GaBP2 in R3m, +1% biaxial strain in the (0001) plane by PET-OMAD-S (machine-learned potential) => strain energy 2.289 meV/atom, direction-averaged in-plane stress σip (positive for tension) 2.258 GPa
monoclinic GeSi11 in Cm, -2.4% (001) biaxial strain, out-of-plane dimension fixed by GFN1-xTB (tight binding) => strain energy 16.74 meV/atom, direction-averaged in-plane stress σip (positive for tension) -5.372 GPa
calcite-type GaBO3, ε_biax = +1% in the (10-10) plane by DFT-PBEsol => strain energy 1.951 meV/atom, direction-averaged in-plane stress σip (positive for tension) 3.547 GPa
alpha-Ca, -3% strain along [001], no Poisson relaxation by MEAM (force field) => strain energy 2.978 meV/atom, uniaxial stress (tension positive) -0.746 GPa
monoclinic TaWMo2Se8 (tantalum tungsten molybdenum selenide) in Cm, +0.75% uniaxial deformation along [010] by r2SCAN+rVV10 => strain energy 0.565 meV/atom, uniaxial stress (tension positive) 1.244 GPa
NbW2C2N in P3m1, +1% biaxial strain in the (0001) plane by PET-OMat-S (machine-learned potential) => strain energy 5.205 meV/atom, direction-averaged in-plane stress σip (positive for tension) 7.582 GPa
51R-SiC in R3m, +1% biaxial strain in the (0001) plane by Tersoff (force field) => strain energy 3.752 meV/atom, direction-averaged in-plane stress σip (positive for tension) 5.846 GPa
4H-Cu in P63/mmc, +1% uniaxial deformation along [11-20] by PET-OMat-S (machine-learned potential) => strain energy 0.470 meV/atom, uniaxial stress (tension positive) 1.244 GPa
ZnTe in F-43m, +1.6% biaxial strain in the (001) plane, other dimensions held by DFT-PBEsol => strain energy 4.417 meV/atom, direction-averaged in-plane stress σip (positive for tension) 1.653 GPa
rhombohedral Bi8Te9 (bismuth telluride) in R-3m, ε_biax = -2% in the (0001) plane by GFN1-xTB (tight binding) => strain energy 3.680 meV/atom, direction-averaged in-plane stress σip (positive for tension) -0.980 GPa
tetragonal BaPbSn2O6 (barium lead tin oxide) in P4/mmm, +1% strain along [001], no Poisson relaxation by DFT (r2SCAN) => strain energy 1.050 meV/atom, uniaxial stress (tension positive) 2.862 GPa
HfO2 in Pca21, +1% biaxial strain in the (001) plane by PET-OMat-S (machine-learned potential) => strain energy 2.995 meV/atom, direction-averaged in-plane stress σip (positive for tension) 4.144 GPa
orthorhombic Au-Cu-Sn compound AuCuSn2 in Imm2, +2% (010) biaxial strain, out-of-plane dimension fixed by SevenNet-0 (machine-learned potential) => strain energy 7.741 meV/atom, direction-averaged in-plane stress σip (positive for tension) 2.720 GPa
h-BN in P63/mmc, +1.5% uniaxial strain along [1-100], other dimensions held by GFN1-xTB (tight binding) => strain energy 5.281 meV/atom, uniaxial stress (tension positive) 12.14 GPa
monoclinic ordered In0.5Ga0.25Al0.25N in Pm, +1% uniaxial deformation along [001] by DFT-PBEsol => strain energy 0.759 meV/atom, uniaxial stress (tension positive) 1.989 GPa
trigonal Sn8C7Ge in P3m1, ε_biax = +1.6% in the (0001) plane by rev-vdW-DF2 (remark: doubtful) => strain energy 6.271 meV/atom
hexagonal InCuGa2O4 (indium copper gallium oxide) in P-6m2, ε_biax = +1.6% in the (10-10) plane by DFT-PBE => strain energy 5.899 meV/atom, direction-averaged in-plane stress σip (positive for tension) 4.573 GPa
monoclinic WRu3O8 (tungsten ruthenium oxide) in P2/m, ε_biax = +1.5% in the (001) plane by DFT-PBEsol => strain energy 3.382 meV/atom, direction-averaged in-plane stress σip (positive for tension) 3.685 GPa
trigonal Al3P2As in P3m1, ε_biax = +1.5% in the (10-10) plane by DFT-PBEsol => strain energy 4.571 meV/atom, direction-averaged in-plane stress σip (positive for tension) 2.314 GPa
cubic ordered Al0.25Ga0.75P in P-43m, ε_biax = +1.5% in the (001) plane by DFT-PBEsol => strain energy 3.612 meV/atom, direction-averaged in-plane stress σip (positive for tension) 1.974 GPa
monoclinic ordered Sc0.875In0.125N in P2/m, ε_biax = +3% in the (001) plane by PET-OMat-S+D3(BJ) (machine-learned potential) => strain energy 27.75 meV/atom, direction-averaged in-plane stress σip (positive for tension) 12.40 GPa
trigonal ordered WS0.25Se1.75 in P3m1, +3.6% strain along [1-100], no Poisson relaxation by PET-MAD-S 1.6+D3(BJ) (machine-learned potential) => strain energy 15.41 meV/atom, uniaxial stress (tension positive) 6.449 GPa
rhombohedral Sb2Te3 in R-3m, +3% (0001) biaxial strain, out-of-plane dimension fixed by DFT (LDA) => strain energy 17.74 meV/atom, direction-averaged in-plane stress σip (positive for tension) 2.816 GPa
rhombohedral AlBN2 in R3m, ε_biax = -1% in the (0001) plane by SevenNet-l3i5 (machine-learned potential) => strain energy 2.930 meV/atom, direction-averaged in-plane stress σip (positive for tension) -5.679 GPa